gaseous COCl2, name: carbonyl chloride | G0W0@ωB97X-D3(BJ)//ωB97X-D3(BJ) (remark: not checked against measurements) | ionization energy of occupied level 10, counted from the highest, degenerate levels grouped: 26.3 eV | ionization energy of occupied level 11, counted from the highest, degenerate levels grouped: 28.1 eV | ionization energy of occupied level 12, counted from the highest, degenerate levels grouped: 34.4 eV